2H-Si0.5Ge0.5, ε = -4.5% along [11-20], all other strain components zero by HSE06 hybrid DFT => computed min. direct gap 1.075 eV
GaInSSe (P-6m2), uniaxial strain ∥ [0001]: -2% by DFT-LDA => computed min. direct gap 0.439 eV
β-zinc metaphosphate, uniaxial strain ∥ [010]: -1% by GGA-PBEsol => computed min. direct gap 4.847 eV
ordered In0.75Ga0.25N (Pm), uniaxial strain ∥ [010]: +2% by HSEsol => computed min. direct gap 0.996 eV